We ran PET-MAD, harmonic, on a structure that the potential relaxed and DFT didn't on PtSiO4 (P-3) and found that its lowest optical phonon at Γ (negative if imaginary) by a learned potential is -17 cm⁻¹, its highest phonon at Γ without the LO shift by a learned potential is 1257 cm⁻¹, its lowest phonon among the waves that double the cell (negative if imaginary) by a learned potential is -17 cm⁻¹, its most imaginary phonon (negative, or 0 if there is none) by a learned potential is -17 cm⁻¹ and its top of the phonon spectrum by a learned potential is 1257 cm⁻¹.

When Au2TiSi (Pmmn) is calculated with PET-MAD, harmonic, on a structure that the potential relaxed and DFT didn't, the lowest optical phonon at Γ (negative if imaginary) by a learned potential is 5 cm⁻¹, the highest phonon at Γ without the LO shift by a learned potential is 480 cm⁻¹, the lowest phonon among the waves that double the cell (negative if imaginary) by a learned potential is 3 cm⁻¹, the most imaginary phonon (negative, or 0 if there is none) by a learned potential is 0 cm⁻¹, the top of the phonon spectrum by a learned potential is 490 cm⁻¹ and the mean phonon frequency by a learned potential is 183 cm⁻¹.

We ran PET-MAD, harmonic, on a structure that the potential relaxed and DFT didn't on Ti2Ni4P3 (P-62m) and found that its lowest optical phonon at Γ (negative if imaginary) by a learned potential is 94 cm⁻¹, its highest phonon at Γ without the LO shift by a learned potential is 508 cm⁻¹, its lowest phonon among the waves that double the cell (negative if imaginary) by a learned potential is 54 cm⁻¹, its most imaginary phonon (negative, or 0 if there is none) by a learned potential is 0 cm⁻¹, its top of the phonon spectrum by a learned potential is 508 cm⁻¹ and its mean phonon frequency by a learned potential is 241 cm⁻¹.

When LaBiSbO6 (P2_1/c) is calculated with PET-MAD, harmonic, on a structure that the potential relaxed and DFT didn't, the lowest optical phonon at Γ (negative if imaginary) by a learned potential is 47 cm⁻¹, the highest phonon at Γ without the LO shift by a learned potential is 767 cm⁻¹, the lowest phonon among the waves that double the cell (negative if imaginary) by a learned potential is 32 cm⁻¹, the most imaginary phonon (negative, or 0 if there is none) by a learned potential is 0 cm⁻¹, the top of the phonon spectrum by a learned potential is 776 cm⁻¹ and the mean phonon frequency by a learned potential is 327 cm⁻¹.